Calculated properties

formula; symmetry; system; method; remark; result
Nb; Im-3m; free-standing 0.7 nm thick (110) film, 3 atomic layers, with 6.4 N atoms/nm² adsorbed in an ordered layer on the top face, 300 K, current along [001]; PBEsol on rescaled r2SCAN geometries; not checked against measurements; "ballistic conductance per width (Fermi level shifted by -0.2 eV) 10.9 G₀/nm; ballistic conductance per width (Fermi level shifted by -0.1 eV) 11.0 G₀/nm; ballistic conductance per width (Fermi level shifted by +0.1 eV) 10.1 G₀/nm; ballistic conductance per width (Fermi level shifted by +0.2 eV) 10.8 G₀/nm"
protonolysis reaction W(CH3)5(NH2)(g) + NH3(g) → W(CH3)4(NH2)2(g) + CH4(g); -; -; transition-state theory with Eckart tunneling on ωB97M-V//ωB97X-D3(BJ); this method missed its lab check on rates; "log10 of the rate constant in cm³ molecule⁻¹ s⁻¹ (100 °C, high-pressure limit) -22.9; log10 of the rate constant in cm³ molecule⁻¹ s⁻¹ (200 °C, high-pressure limit) -21.4; log10 of the rate constant in cm³ molecule⁻¹ s⁻¹ (300 °C, high-pressure limit) -20.3; log10 of the rate constant in cm³ molecule⁻¹ s⁻¹ (400 °C, high-pressure limit) -19.4"
reactant complex of the gas-phase reaction MoCp2 + SiH(OSiH3)3 → MoH(Si(OSiH3)3)Cp2; -; "triplet; second reactant: a molecular model of a hydride; surface modeled: silica"; ωB97X-D3(BJ); -; "H-Si distance (bond that the reaction breaks) 1.47 Å; H-Si Mayer bond order (bond that the reaction breaks) 0.97; Mo-H distance (bond that the reaction forms) 3.73 Å; Mo-H Mayer bond order (bond that the reaction forms) 0.00; Mo-Si distance (bond that the reaction forms) 4.30 Å; Mo-Si Mayer bond order (bond that the reaction forms) 0.02"
the reaction Hf(N(CH3)2)3(Cp)* + H* → Hf(N(CH3)2)3* + CpH* on Hf/N-terminated HfN(100); -; -; harmonic transition-state theory on optB88-vdW//rev-vdW-DF2; "the same calculation in rev-vdW-DF2 missed its lab check on barriers; the path may rise further; only an estimate, as no saddle converged"; "log10 of the forward rate constant in s⁻¹ (200 °C, per site at unit coverages) -18.4; log10 of the forward rate constant in s⁻¹ (300 °C, per site at unit coverages) -13.2; log10 of the forward rate constant in s⁻¹ (400 °C, per site at unit coverages) -9.5; log10 of the backward rate constant in s⁻¹ (300 °C, per site at unit coverages) -17.3"
SiHI2 adsorbed on Ni-terminated δ-Ni2Si(100) (axes b < a < c) precovered with 2.9 CH2CHCH2 per nm²; -; 1.05 nm² cell; rev-vdW-DF2; the layer rearranges into a higher form than its reference, and a lower one may exist; "net Bader charge on the adsorbate -0.04 e; work function change on adsorption 0.30 eV; highest harmonic wavenumber of the adsorbate 2201 cm-1"
amorphous ternary oxide containing indium and zinc in a mole ratio of 1 to 2; -; O atom (bonded to 1 In and 3 Zn at 2.03 to 2.17 Å), undefected host, quenched structure no. 5; HSE06 on r2SCAN geometries; "such values missed their lab check; a learned potential made the glass; the sign means little, as η is near 1"; quadrupole coupling C_Q of ¹⁷O 3.42 MHz
Br/W(110) with 4.7 Br atoms nm⁻² adsorbed on the originally clean surface; -; reaction Br(g) → Br(surface), 0.85 nm² slab cell; RPBE//r2SCAN+rVV10; r2SCAN+rVV10 missed its lab check; mean reaction energy (from zero up to this coverage) -3.23 eV
regular Si-O bond near the interface of HfO2/nitrided SiO2 on Si(001); -; 1.4 Å into the amorphous SiO2 from interface 2, the first interface of SiO2 with HfO2, total charge 0, reaction: Si-O + H2 → Si-H + H-O; HSE06 + transition-state theory with a kT/h prefactor; "one path at one site in one model; an end point may not be fully relaxed; the reactants have a lower arrangement; not checked against measurements"; "log10 of the zero-point-corrected forward rate per second (at 125 °C) -14.4; log10 of the zero-point-corrected forward rate per second (at 400 °C) -3.0"
a free-standing (10-11) film of 6 cation layers cut from hexagonal (P-3m1) La2O3; -; indexed on a 3.9 × 3.9 × 6.1 Å cell, 2×1 cell, with 3 H2O taken up on each face per 55 Å² cell; r2SCAN+rVV10; not checked against measurements; "change from the bulk in the spacing between cation layers 1 and 2 (counted from the surface, mean of both faces) 3.8 %; change from the bulk in the spacing between cation layers 2 and 3 (counted from the surface, mean of both faces) -2.0 %; change from the bulk in the spacing between cation layers 3 and 4 (counted from the surface, mean of both faces) 1.1 %"
monoclinic HfO2; P21/c; Si on Hf's site next to interstitial Cu, charge +1, atom: O with 1 Si at 1.89 Å, 1 Cu at 2.05 Å and 2 Hf at 2.19 to 2.39 Å, 1.9 Å from the defect; HSE06 ΔSCF on r2SCAN geometries; such values missed their lab check; "core-level O 1s binding-energy shift (relative to the same site in the perfect crystal) 0.56 eV; core-level O 1s binding-energy shift (relative to the mean over O's sites in the perfect crystal) 0.30 eV"
c-BN; -; Cl_{i} defect, +1 charge state, 1 × 10²⁰ defects per cm³, excluding phonon scattering by free carriers; r2SCAN + T-matrix and Boltzmann transport; "this method missed its lab check on dopants that give free carriers; the defect's scattering is probably a little low; may not be converged in the phonon mesh; rough, as a distortion around the defect is nearly unstable"; "lattice thermal conductivity at 200 K 207 W/(m K); lattice thermal conductivity at 400 K 212 W/(m K); lattice thermal conductivity at 600 K 195 W/(m K)"
interstitial C near the interface between nitrided SiO2 and the polar faces of 4H-SiC; -; 0.6 Å into the amorphous SiO2 from interface 2, the C face, (000-1), of 4H-SiC against nitrided SiO2, bonded to 1 C + 1 O at charge +2, bonded to 1 C + 1 O + 1 Si at charge -2; r2SCAN; "one site in one model; shallow levels aren't counted; includes a wider rearrangement of the stack"; stable charge across the gap of 4H-SiC 0.00 e
the reaction Sc(Me-amd)Cp2* → Sc(Me-amd)(Cp)* + (Cp)* on Al/Sc-terminated Al3Sc(111) precovered with 6.9 H per nm²; -; 2.03 nm² cell, Me-amd: N,N'-dimethylacetamidinate; r2SCAN+rVV10//rev-vdW-DF2; "the same calculation in rev-vdW-DF2 missed its lab check on clean surfaces' barriers; the search may have missed a lower arrangement of the layer; the barrier may be far too high, as the top wasn't joined to the reactant; any barrier to entering the layer is left out; no saddle, as the path falls straight to the products"; energy of the proposed path's top relative to the gas-phase reactant -0.15 eV
ZnGaInO4; #10; (Mg_{Zn} + F_{i}) complex, ordered cation arrangement, net magnetization 2 μB (q = +1), 1 μB (q = 0), local-minimum rather than ground-state structure for q = 0; DD-r2SCAN; "the same atoms are lower as another defect; the spin is unsure; from an extrapolated curve; such values missed their lab check"; "relaxation energy (charge +1, from the geometry of charge 0) 1.24 eV; Huang Rhys factor (charge +1, from the geometry of charge 0) 41"
gaseous Ta(vinyl)F4; -; name: tetrafluoro(vinyl)tantalum; binary-encounter-Bethe (BEB) theory on G0W0 levels//ωB97X-D3(BJ); not checked against measurements; "electron-impact ionization rate coefficient (Maxwellian electrons, kT = 2 eV) 1.1e-16 m³/s; electron-impact ionization rate coefficient (Maxwellian electrons, kT = 3 eV) 1.2e-15 m³/s; electron-impact ionization rate coefficient (Maxwellian electrons, kT = 5 eV) 1.1e-14 m³/s; electron-impact ionization rate coefficient (Maxwellian electrons, kT = 10 eV) 6.9e-14 m³/s"
the gas-phase oxidative addition Cu(hfac) + CH3OH → CuH(CH3O)(hfac); -; hfac: hexafluoroacetylacetonate; r2SCAN-D4//ωB97X-D3(BJ); "the same calculation in ωB97M-V missed its lab check on transition metals' reaction enthalpies; a species has a lower, rearranged form"; reaction enthalpy at 298 K 35.8 kJ/mol
amorphous ternary oxide containing indium and zinc in a mole ratio of 5 to 1; -; "In atom (bonded to 5 O; 3.80 Å from the defect) at an O vacancy (charge +2; the missing O was bonded to 3 In; nearest metals In at 2.2 Å, In at 2.4 Å, In at 2.7 Å, Zn at 2.9 Å and In at 3.4 Å)"; r2SCAN; "not checked against measurements; a learned potential made the glass; without the cell's charged background, about 0.2 eV higher per unit of positive charge; with the core hole its sign may differ"; "initial-state In 1s binding-energy shift (relative to its element's mean in the defect-free film) 0.48 eV; initial-state In 1s binding-energy shift (relative to the same atom without the defect) 0.11 eV"
N vacancy with 2 H atoms added near the interface between SiO2 and the polar faces of GaN; -; interface 1 (SiO2 on Ga-polar GaN(0001)), 1.3 Å into the GaN; HSE06; "one site in one model; the defect moves or rebonds away from this site; includes a wider rearrangement of the stack; not checked against measurements"; "binding energy (positive if bound) relative to 2 free H atoms (charge 0 before and after) 4.13 eV; binding energy (positive if bound) relative to 2 free H atoms (charge -1 before and after) 4.83 eV; binding energy (positive if bound) relative to 2 free H atoms (Fermi level at the CBM of GaN) 4.83 eV"
fcc Ir Σ7(321)[-111] symmetric tilt GB with F solute; -; taking the place of iridium atoms, 3.62 solute atoms per square nanometre; PBEsol + Landauer transport; "the same calculation in r2SCAN missed its lab check on pure metals' clean boundaries; the solute changed the boundary's structure; may not be converged"; "specific resistance added to the clean boundary's 0.118 fΩ m²; specific resistance 0.842 fΩ m²; mean electron reflection probability 62.9 %; Landauer conductance per area 0.7470 ×10¹⁵ S/m²"
rutile SnO2; P42/mnm; substitutional rhenium impurity at the tin site, charge +2, spin 1/2, about D2h symmetry, nucleus: O with 3 Sn at 2.04 to 2.07 Å, 5.67 Å from the atom with the most spin, mean of 4 alike; PBEsol on HSE06 geometries; -; "isotropic ¹⁷O hyperfine coupling a -2.46 MHz; axial ¹⁷O hyperfine coupling b (A∥ = a + 2b) -0.32 MHz; quadrupole coupling eQVzz/h of ¹⁷O 6.54 MHz; net spin on the atom (in its Voronoi cell) 0.002 electrons"
proton bound to O at the head-to-tail 90° domain wall on (101) in tetragonal PbTiO3; -; defect coordinates (0, 0.5, 0.5) referred to the nonpolar parent cell, charge q = +1, wall coverage of one defect per 89 Å²; r2SCAN+rVV10; "not checked against measurements; the periodic cell distorts the wall's potential step; uncorrected for its images' field, which can attract the wall; a lower bound"; "highest overall climb for the wall to pass the defect (easier direction) 0.132 eV; highest overall climb for the wall to pass the defect (harder direction) 0.160 eV"
reaction CH2C(C)CH2* → CH2C(C)CH* + H* on Al-terminated RuAl(100) precovered with 1.9 tmm per nm²; -; 1.07 nm² cell, tmm: trimethylenemethane; harmonic transition-state theory on optB88-vdW//rev-vdW-DF2; the same calculation in rev-vdW-DF2 missed its lab check on clean surfaces' barriers; log10 of the backward rate constant in s⁻¹ (300 °C, per site at unit coverages) 8.1
2H-MoS2; P63/mmc; N on S's site next to Re on Mo's site, 2H polytype, at the measured lattice, charge 0; r2SCAN; such values missed their lab check, which had only other elements; "initial-state S 2p binding-energy shift from the perfect crystal (mean over 2 atoms 4.0 Å from the defect's centre) -0.12 eV; initial-state Mo 3d binding-energy shift from the perfect crystal (one atom 4.0 Å from the defect's centre) 0.09 eV"
Ti in place of Mo at the coincidence heterointerface of tetragonal MoSi2(110) and Si-terminated zinc-blende (3C) SiC(111); -; 1 solute per 0.71 nm², 4:9 surface unit cell match, twist angle 0.1°, SiC strain -2% and -2.3%; PBEsol; "the same calculation in r2SCAN missed its lab check; an idealized interface, with no sites tried inside the SiC; includes a transfer of charge that parted faces wouldn't have"; Rice-Wang change in the work of separation per solute atom (negative if embrittling) (solute on the SiC fracture surface) 1.83 eV